Calculated properties

| Compound | Symmetry | Functional | Result |
|---|---|---|---|
| hexagonal Li₃Ba₂SrBi₃ intermetallic | P6₃/mcm | HSE06 hybrid DFT | theoretical bandgap energy 1.11 eV |
| triclinic strontium bismuth vanadium oxide (SrBiVO₅) | P1 | r2SCAN+rVV10 | volumetric mass density 5.89 g/cm³; cohesive energy of the solid 5.49 eV per atom |
| monoclinic Sr₉La₆Al₆Re₂Tc₂O₃₅ | C2/m | r2SCAN meta-GGA | bulk modulus B_0 170 GPa |
| Mg6Mo2O9 | P-31m | r2SCAN+U | atomic volume 10.2 Å³/atom |